{"compound": "monoclinic ScInZnSe3", "space_group": "P21/m", "method": "DFT-HSE06", "computed band gap [eV]": 1.5}
{"compound": "orthorhombic Sr2Ni3(100) surface", "space_group": "Immm", "system": "8.4 Å film", "method": "DFT-HSE06", "computed band gap [eV]": 0.0}
{"compound": "tetragonal W4Rh5Zn(110) surface", "space_group": "P4/mmm", "system": "5.8 Å film", "method": "HISS", "computed band gap [eV]": 0.0}
{"compound": "Ga4AlPSb4", "space_group": "R3m", "method": "DFT (LDA)", "computed band gap [eV]": 0.0}
{"compound": "La3RuIn", "system": "(10-10) film, about 13 Å thick (on the ordered crystal's own axes)", "method": "DFT-r2SCAN", "computed band gap [eV]": 0.0}
{"compound": "RhSb2", "space_group": "P21/c", "system": "(001) surface, 12.0 Å film", "method": "DFT-HSE06", "computed band gap [eV]": 0.0}
{"compound": "orthorhombic TaRh2(001) surface", "space_group": "Cmcm", "system": "7.8 Å film", "method": "DFT-HSE06", "computed band gap [eV]": 0.0}
{"compound": "monoclinic CsInBr2", "space_group": "C2/c", "method": "HSE12s", "computed band gap [eV]": 2.9}
{"compound": "monoclinic HgZnS2(010) surface", "space_group": "Cm", "system": "5.9 Å film", "method": "HISS", "computed band gap [eV]": 2.9}
{"compound": "rhombohedral InGa3N2As2(11-20) surface", "space_group": "R3m", "system": "3.6 Å film", "method": "DFT (LDA)", "computed band gap [eV]": 1.6}
{"compound": "Mg2Y3", "space_group": "P4/mmm", "method": "HSE12s", "computed band gap [eV]": 0.0}
{"compound": "orthorhombic ZrPdSn(010) surface", "space_group": "Pnma", "system": "9.0 Å film", "method": "HSE12s", "computed band gap [eV]": 0.0}